DFT results

| formula | system | method | remark | result | experimental value |
|---|---|---|---|---|---|
| Ag(001) on In2O3(0001) (corundum structure) | - | r2SCAN+rVV10 with HSE06 band edges | - | n-type Schottky barrier 0.01 eV | Ag on In2O3: Schottky barrier for electrons 0.22 eV (single crystal, melt-grown, cleaved in ultrahigh vacuum) |
| Ba in Mo at 650 K | - | r²SCAN | - | free energy change per solute atom on segregation from the bulk to grain boundaries -2.363 eV; segregation energy at the most favorable site -3.085 eV; ΔV per solute atom 9.332 Å³ | - |
| amorphous Y0.7B0.3O1.09N0.27 on 4H-SiC | - | r²SCAN | a learned potential made the glass | insulator density 4.380 g/cm3; gate dielectric optical permittivity ε_opt 3.746 | - |
| CuAu(101) on MoN-ended MoN(11−20) (δ-MoN structure) | - | r2SCAN+rVV10 | - | ideal work of separation 2.78 J/m^2; interfacial work of adhesion (bounded above by 2γ of the metal) 2.78 J/m^2; contact angle 12 degrees; separation between the metal and substrate slabs 2.07 Å | - |
| P63/mmc V2AlC(0001) on P21/m Nb2Se3(10-1) | - | r2SCAN+rVV10 | - | ideal work of separation 2.49 J/m^2; shortest interatomic distance across the interface 2.38 Å; V_CPD 0.12 eV | - |
| Ga(010) on Al-ended Ti2AlC(0001) (211 MAX structure) | - | r2SCAN+rVV10 | this method failed its lab check | ideal work of separation 1.94 J/m^2; interfacial work of adhesion (bounded above by 2γ of the metal) 1.94 J/m^2; contact angle 62 degrees | - |
| film of lanthanum aluminate (110) (Pm-3m) on lanthanum gallate (001) (Pnma) | - | r2SCAN+rVV10 with HSE06 band edges | - | VBM of the film relative to the substrate 0.19 eV; CBM of the film relative to the substrate -0.44 eV | - |
| yttrium scandate (001) (Pnma) on a nickel monoaluminide (110) (Pm-3m) substrate | - | r2SCAN+rVV10 | an idealized interface; this method failed its lab check | inverse areal capacitance of the interface with ions free to relax 0.3 m²/F; extra SiO₂-equivalent thickness with electronic and lattice screening 0.1 Å | - |
| F_i at the NiSi(001)/Si(001) interface | 1.12·10¹⁴ at./cm² | r²SCAN | another sort of site lies lower; a nearly equal site gives another shift; the contact is strongly strained; an idealized interface; this method failed its lab check | ΔE (interstitial in Si bulk minus main interface site) 2.06 eV; relative energy of the interface interstitial (main interface site as zero) 0.00 eV; substitutional impurity energy on the nickel site in the bulk region of NiSi, referenced to the principal interface site 3.10 eV; relative energy of an interstitial in the bulk of NiSi (main interface site as zero) 3.46 eV | - |
| crystalline Hf3Nb gate on a-HfO2, interfacial oxygen 4.5 nm⁻² | - | r2SCAN with HSE06 band edges | a learned potential made the glass; doubtful | p-type Schottky barrier 4.295 eV | - |
| LaCd(110) (Pm-3m) on a dysprosium oxide (110) (Ia-3) substrate | - | r2SCAN+rVV10 | this method failed a lab check: work of separation | ideal work of separation 2.02 J/m^2 | - |
| In0.3125Al0.625Ga0.0625As0.0625P0.9375/GaAs on GaAs(001) | - | HSE06 with spin–orbit coupling | - | CBM of the second layer relative to the first layer -0.050 eV; VBM of the first layer relative to the second layer -0.737 eV; calculated band gap of the first layer 2.091 eV; calculated band gap of the second layer 1.304 eV | - |
| bismuth vanadate (010) (C2/c) on a xenon(111) (Fm-3m) substrate | - | r2SCAN+rVV10 | - | ideal work of separation 0.20 J/m^2; shortest interatomic distance across the interface 3.39 Å; interface dipole 0.23 eV | - |
| single-layer bismuth oxyiodide supported on chromium(100) | - | r2SCAN+rVV10 with HSE06 band edges | this method failed a lab check: a barrier's change between two contacts, against spectra | p-type Schottky barrier 2.748 eV | - |
| gallium nitride covered by a-Al0.7P0.3O1.8 | - | r2SCAN with hybrid band edges | a learned potential made the glass | hole tunneling barrier 2.124 eV | - |
| Al3Mn gate on a-HfO2 | - | r²SCAN | a learned potential made the glass | vacuum work function of the separated metal slab 4.163 eV; unrelaxed W_sep 1.808 J/m^2 | - |